PBEsol predicts that cerium-doped Hf$_{0.25}$Zr$_{0.75}$O$_2$ in the polar Pca2_1 phase, Ce on 3.12% of cation sites (zero pressure, single Zr$_{24}$Hf$_7$CeO$_{64}$ SQS realization, uniform (no nucleation or domain walls) switching through the tetragonal phase) (remark: the same calculation in r2SCAN+rVV10 missed its lab check; real films switch at far lower fields) has a forward-switching intrinsic E$_c$, from the steepest gradient of the energy–polarization path of 11.0 MV/cm and a backward-switching intrinsic E$_c$, from the steepest gradient of the energy–polarization path of 11.1 MV/cm.
PBEsol predicts that polar orthorhombic (Pca21) Hf0.5Zr0.5O2 with Bi on 18.8% of the cation sites and compensating vacancies on 4.69% of the O sites (stress-free, one quasi-random Hf13Zr13Bi6O61 cell, uniform polarization reversal with oxygen crossing the cation planes, through Pbcm) (remark: the same calculation in r2SCAN+rVV10 missed its lab check; real films switch at far lower fields) has a forward-switching intrinsic E$_c$, from the steepest gradient of the energy–polarization path of 18.2 MV/cm and a backward-switching intrinsic E$_c$, from the steepest gradient of the energy–polarization path of 15.3 MV/cm.
r²SCAN+rVV10 predicts that wurtzite AlN with Lu on 33.3% of the cation sites ((0001) film at -3% biaxial strain, one quasi-random Al32Lu16N48 cell, uniform polarization reversal through the layered hexagonal structure) (remark: this method missed its lab check; real films switch at far lower fields) has a forward-switching intrinsic E$_c$, from the steepest gradient of the energy–polarization path of 43.7 MV/cm and a backward-switching intrinsic E$_c$, from the steepest gradient of the energy–polarization path of 44.8 MV/cm.
r2SCAN predicts that polar orthorhombic (Pca21) ZrO2 with Sr on 3.12% of the cation sites and compensating vacancies on 1.56% of the O sites ((111) film at -1% biaxial strain, one quasi-random Zr31SrO63 cell, uniform polarization reversal with oxygen crossing the cation planes, through Pbcm) (remark: the same calculation in r2SCAN+rVV10 missed its lab check; real films switch at far lower fields) has a forward-switching intrinsic E$_c$, from the steepest gradient of the energy–polarization path of 15.5 MV/cm and a backward-switching intrinsic E$_c$, from the steepest gradient of the energy–polarization path of 15.2 MV/cm.
r2SCAN gives polar o-Hf$_{0.5}$Zr$_{0.5}$O$_2$ with 6.25% of the cations replaced by La and 1.56% of the O sites left vacant as compensation ((001) layer under equibiaxial strain of -2%, one Hf$_{15}$Zr$_{15}$La$_2$O$_{63}$ special quasi-random cell, domain-wall-free switching through Pbcm with oxygen displaced across the cation layers) (remark: the same calculation in r2SCAN+rVV10 missed its lab check; real films switch at far lower fields) a forward-switching intrinsic E$_c$, from the steepest gradient of the energy–polarization path of 17.6 MV/cm and a backward-switching intrinsic E$_c$, from the steepest gradient of the energy–polarization path of 16.3 MV/cm.
LDA gives polar orthorhombic (space group No. 29) ZrO$_2$ co-substituted with La (3.12% of cation sites) and Ga (3.12% of cation sites) plus compensating O-site vacancies (1.56% of O sites) (stress-free cell, one SQS of composition Zr$_{30}$LaGaO$_{63}$, uniform +P to -P reversal, polar ↔ spacer layers) (remark: the same calculation in r2SCAN+rVV10 missed its lab check; real films switch at far lower fields) a forward-switching intrinsic E$_c$, from the steepest gradient of the energy–polarization path of 10.1 MV/cm and a backward-switching intrinsic E$_c$, from the steepest gradient of the energy–polarization path of 5.3 MV/cm.
PBEsol gives wurtzite AlN doped with 8.33% Sc on the cation sites ((0001)-oriented film at +3% epitaxial strain, biaxial, one Al$_{44}$Sc$_4$N$_{48}$ special quasirandom structure, uniform switching through the hexagonal layered (h-BN-type) phase) (remark: the same calculation in r2SCAN+rVV10 missed its lab check; real films switch at far lower fields) a forward-switching intrinsic E$_c$, from the steepest gradient of the energy–polarization path of 16.9 MV/cm and a backward-switching intrinsic E$_c$, from the steepest gradient of the energy–polarization path of 16.9 MV/cm.
r2SCAN gives polar orthorhombic (Pca21) Hf0.5Zr0.5O2 with Sb on 12.5% of the cation sites and compensating vacancies on 3.12% of the O sites (stress-free, one quasi-random Hf14Zr14Sb4O62 cell, uniform polarization reversal with the polar and spacer layers swapping roles) (remark: the same calculation in r2SCAN+rVV10 missed its lab check; real films switch at far lower fields) a forward-switching intrinsic E$_c$, from the steepest gradient of the energy–polarization path of 8.2 MV/cm and a backward-switching intrinsic E$_c$, from the steepest gradient of the energy–polarization path of 4.2 MV/cm.
r2SCAN predicts that polar orthorhombic (space group No. 29) HfO$_2$ co-substituted with Gd (6.25% of cation sites) and Ce (3.12% of cation sites) plus compensating O-site vacancies (1.56% of O sites) (zero pressure, single Hf$_{29}$Gd$_2$CeO$_{63}$ SQS realization, uniform (no nucleation or domain walls) switching through the tetragonal phase) (remark: the same calculation in r2SCAN+rVV10 missed its lab check; real films switch at far lower fields) has a forward-switching intrinsic E$_c$, from the steepest gradient of the energy–polarization path of 14.1 MV/cm and a backward-switching intrinsic E$_c$, from the steepest gradient of the energy–polarization path of 10.2 MV/cm.
r2SCAN predicts that polar orthorhombic (Pca21) Hf0.5Zr0.5O2 with Sc on 6.25% of the cation sites, compensating vacancies on 1.56% of the O sites and uncompensated vacancies on 1.56% of the O sites (stress-free, one quasi-random Hf15Zr15Sc2O62 cell, uniform polarization reversal with oxygen crossing the cation planes, through Pbcm) (remark: the same calculation in r2SCAN+rVV10 missed its lab check; real films switch at far lower fields) has a forward-switching intrinsic E$_c$, from the steepest gradient of the energy–polarization path of 16.8 MV/cm and a backward-switching intrinsic E$_c$, from the steepest gradient of the energy–polarization path of 16.5 MV/cm.
PBEsol predicts that titanium-doped Hf$_{0.5}$Zr$_{0.5}$O$_2$ in the polar Pca2_1 phase, Ti on 18.8% of cation sites (fully relaxed, one Hf$_{13}$Zr$_{13}$Ti$_6$O$_{64}$ SQS, uniform shift-across (SA) switching path through Pbcm, O passing through the cation planes) (remark: the same calculation in r2SCAN+rVV10 missed its lab check; real films switch at far lower fields) has a forward-switching intrinsic E$_c$, from the steepest gradient of the energy–polarization path of 13.1 MV/cm and a backward-switching intrinsic E$_c$, from the steepest gradient of the energy–polarization path of 13.2 MV/cm.
LDA gives wurtzite GaN doped with 8.33% La on the cation sites (cell relaxed to zero stress, single Ga$_{44}$La$_4$N$_{48}$ SQS, all units switched together via the layered hexagonal phase) (remark: the same calculation in r2SCAN+rVV10 missed its lab check; real films switch at far lower fields) a forward-switching intrinsic E$_c$, from the steepest gradient of the energy–polarization path of 37.1 MV/cm and a backward-switching intrinsic E$_c$, from the steepest gradient of the energy–polarization path of 36.9 MV/cm.
LDA gives polar Pca2₁ ZrO$_2$ with cation-site fractions of 6.25% Y and 6.25% Nb (zero pressure, single Zr$_{28}$Y$_2$Nb$_2$O$_{64}$ SQS realization, uniform (no nucleation or domain walls) switching through the tetragonal phase) (remark: the same calculation in r2SCAN+rVV10 missed its lab check; probably an upper bound; real films switch at far lower fields) a forward-switching intrinsic E$_c$, from the steepest gradient of the energy–polarization path of 9.0 MV/cm and a backward-switching intrinsic E$_c$, from the steepest gradient of the energy–polarization path of 9.6 MV/cm.
r²SCAN+rVV10 gives polar o-Hf$_{0.5}$Zr$_{0.5}$O$_2$ with 6.25% of the cations replaced by Ga and 1.56% of the O sites left vacant as compensation ((001) epitaxial film, biaxial strain of -3%, alloy modelled by one Hf$_{15}$Zr$_{15}$Ga$_2$O$_{63}$ SQS, spatially uniform switching via a tetragonal structure) (remark: this method missed its lab check; real films switch at far lower fields) a forward-switching intrinsic E$_c$, from the steepest gradient of the energy–polarization path of 11.0 MV/cm and a backward-switching intrinsic E$_c$, from the steepest gradient of the energy–polarization path of 10.0 MV/cm.
PBEsol predicts that polar orthorhombic (Pca21) ZrO2 with Lu on 12.5% of the cation sites and Ta on 12.5% of the cation sites (stress-free, one quasi-random Zr24Lu4Ta4O64 cell, uniform polarization reversal through the tetragonal structure) (remark: the same calculation in r2SCAN+rVV10 missed its lab check; real films switch at far lower fields) has a forward-switching intrinsic E$_c$, from the steepest gradient of the energy–polarization path of 11.1 MV/cm and a backward-switching intrinsic E$_c$, from the steepest gradient of the energy–polarization path of 11.3 MV/cm.
LDA predicts that polar o-ZrO$_2$ with 6.25% of the cations replaced by Sb and 1.56% of the O sites left vacant as compensation (fully relaxed, one Zr$_{30}$Sb$_2$O$_{63}$ SQS, uniform shift-across (SA) switching path through Pbcm, O passing through the cation planes) (remark: the same calculation in r2SCAN+rVV10 missed its lab check; real films switch at far lower fields) has a forward-switching intrinsic E$_c$, from the steepest gradient of the energy–polarization path of 13.4 MV/cm and a backward-switching intrinsic E$_c$, from the steepest gradient of the energy–polarization path of 14.1 MV/cm.